First-principles data

Calculations on aqueous-phase acidic Si–F hydrolysis with H3O⁺ in a Si(SiH3)3–F cluster representing silicon after halogen etching (2 further explicit waters, etchant at 1 mol/L, direct path with no adduct) with PBE0-D3(BJ)/SMD//B3LYP-D4 (remark: this method missed its lab check; the change with temperature is unreliable; probably too high, as the hydronium must stay beside the bond) yield a log10 of the pseudo-first-order Eyring rate constant per bond in s⁻¹ at 80 °C and 1 mol/L etchant of -0.5 and a log10 of the pseudo-first-order Eyring rate constant per bond in s⁻¹ at 160 °C and 1 mol/L etchant of 0.4.